{"formula": "amorphous InGaZnO4", "case": "Zn atom (bonded to 4 O; 3.30 Å from the defect) at interstitial H (charge -1; as H on metal; nearest metals Ga at 1.6 Å, Zn at 1.8 Å, Zn at 2.9 Å, Zn at 3.2 Å and Zn at 3.3 Å)", "xc": "HSE06 on r2SCAN geometries", "remark": "such values missed their lab check; a learned potential made the glass; the structure isn't a minimum in HSE06; usually not the lowest form at this charge; the sign means little, as η is near 1", "electric quadrupole interaction constant C_Q(⁶⁷Zn) [MHz]": 14.5}